Computed values

| Crystal | Symmetry | Case | Theory | Remark | Result |
|---|---|---|---|---|---|
| InB4P5 | Imm2 | Al substituting for In, 1 in 5 | hybrid DFT (HSE06) | - | substitution energy -1.7 eV |
| germanium(II) sulfide | Amm2, no. 38 | Ga at the Ge position (4-fold site), 1 in every 12 substituted | r2SCAN+rVV10 | - | substitution energy 0.0 eV |
| SrCu$_3$O$_4$ | Pm$\bar{3}$n, no. 223 | neutral missing O atom, relative to the pure elements, supercell of 32 atoms | SevenNet-0 (machine-learned potential) | - | formation enthalpy 1.8 eV |
| Ca$_2$Pd$_2$Ga | C2/c, no. 15 | (1 0 0) surface, thickness t = 14.3 Å | hybrid DFT (HSE06) | - | computed E$_g$ 0.0 eV |
| PtNiGe | P4/nmm, no. 129 | - | DFT (r2SCAN) | - | density of states within about 0.4 eV of the Fermi energy 0.211 states/eV per atom |
| YMoN$_3$ | C2/c, no. 15 | - | hybrid DFT (HSE06) | - | unit cell dimension a 10.96 Å; cell length b 9.467 Å; c-axis lattice parameter 6.220 Å |
| molybdenum mononitride | P6$_3$/mmc, no. 194 | neutral missing Mo atom (site 1 of 2), supercell of 32 atoms | DFT (r2SCAN) | - | density of states within about 0.4 eV of the Fermi energy 0.351 states/eV per atom |
| WPt$_2$Ni | I4/mmm, no. 139 | (1 0 0) surface, thickness t = 7.6 Å | hybrid DFT (HSE06) | doubtful: it includes the strain energy of another functional's geometry | γ$_{surf}$ 2.6 J m⁻² |
| Mg$_2$AuAg | Fm$\bar{3}$m, no. 225 | (1 1 0) surface, thickness t = 13.9 Å | DFT (LDA) | - | density of states within about 0.2 eV of the Fermi energy 0.324 states/eV per atom |
| Ga$_6$AlN$_7$ | R3m, no. 160 | Si at the N position (site 1 of 7), doped with 14.3% silicon | DFT (PBEsol) | - | computed gap between the highest occupied and lowest unoccupied levels 0.000 eV |
| In$_3$Ga$_5$Se$_4$S$_4$ | P3m1, no. 156 | Bi at the Se position (site 4 of 4), 1 in every 12 substituted | r2SCAN+rVV10 | - | substitution energy 2.6 eV |
| Y$_4$CTe$_2$ | C2/m, no. 12 | (0 0 1) surface, thickness t = 21.8 Å | hybrid DFT (HSE06) | - | vacuum work function 2.7 eV |
| Bi$_3$As$_2$Se$_2$ | P$\bar{1}$, no. 2 | - | DFT (r2SCAN) | - | density of states within about 0.4 eV of the Fermi energy 0.284 states/eV per atom |
| Zn$_8$AlGa | C2/m, no. 12 | - | PET-OMAD-S (machine-learned potential) | - | Hill-averaged shear modulus G$_H$ 14.04 GPa; polycrystalline Young's modulus (Hill) 39.79 GPa; highest Γ-point phonon frequency of the simulation cell 299.6 cm^-1; Poisson's ratio (Hill) 0.417; polycrystalline longitudinal sound velocity 3.754 km/s; polycrystalline transverse sound velocity 1.417 km/s |
| Nb$_2$Cu | P4/nmm, no. 129 | - | DFT (r2SCAN) | - | unit cell dimension a 3.266 Å; c-axis lattice parameter 9.038 Å; mass density 8.592 g/cm^3; average nearest-neighbour interatomic distance 2.699 Å; minimum interatomic distance 2.614 Å |
| BaZn$_2$Al$_5$ | Immm, no. 71 | (1 0 0) surface, thickness t = 6.3 Å | DFT (r2SCAN) | - | γ$_{surf}$ 0.7 J m⁻² |
| TiV$_3$N$_4$ | Pm$\bar{3}$m, no. 221 | - | DFT (r2SCAN) | - | E$_f$ -1.4 eV per atom |
| Ni6MnFe5 | Cm | - | DFT (PBEsol) | - | V/N 11 Å^3/atom |
| Sc$_4$Pd$_2$AuGa | R$\bar{3}$m, no. 166 | Zn at the Ga position, 1 in every 4 substituted | DFT (r2SCAN) | - | substitution energy 0.6 eV |
| TiCoPtGa | I$\bar{4}$m2, no. 119 | (1 0 0) surface, thickness t = 5.8 Å | DFT (r2SCAN) | - | average nearest-neighbour interatomic distance 2.454 Å; slab thickness between the outermost nuclei 4.408 Å; minimum interatomic distance 2.353 Å |
| Ag$_2$Al$_2$Se$_3$S | C2, no. 5 | - | PET-OMat-S (machine-learned potential) | - | incompressibility 54 GPa |
| ZrPtSSe$_3$ | - | two-dimensional structure | HISS+SOC | - | computed width of the largest electronic gap close to E$_F$ 1.518 eV; computed gap between the highest occupied and lowest unoccupied levels 1.518 eV |
| Ti$_3$IrCo$_2$ | P4/mmm, no. 123 | neutral C in an interstitial position, relative to the pure elements, supercell of 24 atoms | PET-OMat-S (machine-learned potential) | - | formation enthalpy -0.7 eV |
| NpO2 | Fm-3m | Y substituting for Np, 1 in 8 | TM | - | net spin magnetic moment per cell 20 μ_B; maximum local spin moment 2.927 μ_B |